Simulation summary

## MoCoRh5Pb (space group #47)
HSE06 results
ΔHf: -0.1 eV atom⁻¹